Calculated properties

Calculations on a Zn atom (bonded to 3 O and 1 H; to 4 O without the defect; 1.68 Å from the defect) at interstitial H (charge -1; as H on metal; nearest metals Zn at 1.7 Å, Zn at 1.7 Å, In at 2.6 Å, Ga at 3.3 Å and Zn at 3.3 Å) in amorphous InGaZnO4 with LAK on r2SCAN geometries (remark: such values missed their lab check; a learned potential made the glass; usually not the lowest form at this charge) yield a nuclear quadrupole coupling constant C_Q of ⁶⁷Zn of -10.8 MHz.